First-principles data

compound & symmetry & method & constant-volume specific heat capacity at 298 K [J g⁻¹ K⁻¹] \\
\hline
cubic barium tin oxide & - & r²SCAN & 0.339 \\
Ba3(PO4)2 & R-3m & r²SCAN & 0.385 \\
Ni(NO3)2·2H2O & No. 14 & r2SCAN+U+rVV10 & 0.944 \\
GaSnAsO6 & No. 163 & r²SCAN & 0.438 \\
NbS2F2 & No. 2 & r2SCAN+rVV10 & 0.530 \\
scheelite-type lutetium vanadate & No. 88 & r²SCAN & 0.380 \\
dirubidium carbonate & No. 14 & r²SCAN & 0.471 \\
cesium dysprosium cadmium telluride CsDyCdTe3 & No. 63 & r2SCAN+rVV10 & 0.186 \\
calcium zinc cobalt fluoride CaZnCoF6 & No. 163 & r2SCAN+U & 0.698 \\
LaYS3 & Pnma & r²SCAN & 0.358 \\
silver gold oxide Ag3AuO2 & No. 166 & r²SCAN & 0.234 \\
YZnPO & R-3m & r²SCAN & 0.432 \\
GaGeAsSe & No. 156 & r2SCAN+rVV10 & 0.314 \\
PbAlIO6 & No. 149 & r²SCAN & 0.353 \\
YCuW2O8 & P2/c & r²SCAN & 0.349 \\
KHTeOF4 & No. 4 & r²SCAN & 0.600 \\
ordered Ba0.5Sr0.5F2 & No. 141 & r²SCAN & 0.457 \\
magnesium vanadium oxide MgV5O12 & No. 1 & r2SCAN+U & 0.694 \\
ordered Cs2Te0.5Se0.5 & No. 123 & r2SCAN+rVV10 & 0.201 \\
barium molybdate(VI) & No. 141 & r²SCAN & 0.390 \\
silver palladium scandium oxide Ag3PdSc3O8 & No. 12 & r²SCAN & 0.426 \\
Mg3Mn2O8 & Cmce & r2SCAN+U & 0.756 \\
silver mercury fluoride AgHgF4 & No. 140 & r²SCAN & 0.352 \\
cesium rubidium potassium iodide Cs2Rb3KI6 & No. 12 & r2SCAN+rVV10 & 0.224 \\
Li3GdP2 & P-3m1 & r²SCAN & 0.531 \\
half-Heusler NbIrSn & - & r²SCAN & 0.175 \\
matlockite-type praseodymium oxide chloride & - & r²SCAN & 0.341 \\
Ba7Pt(BO3)6 & No. 148 & r²SCAN & 0.366 \\
BaLa2MnSe5 & I4/mcm & r2SCAN+rVV10 & 0.251 \\
zinc zirconium fluoride Zn2ZrF8 & No. 12 & r²SCAN & 0.627 \\
Gd2CF2 & P-3m1 & r²SCAN & 0.300 \\
orthorhombic Y2TiO5 & Pnma & r²SCAN & 0.501 \\